COD overlayer on Ru(0001), 1.59 nm² cell, cod: 1,5-cyclooctadiene by r2SCAN+rVV10//rev-vdW-DF2 (remark: not checked against measurements; a forced packing, past saturation) => mean adsorption energy (per adsorbate, negative for favorable adsorption) at a surface density of 3.8 nm⁻² -1.52 eV, mean adsorption energy (per adsorbate, negative for favorable adsorption) at a surface density of 4.4 nm⁻² -0.67 eV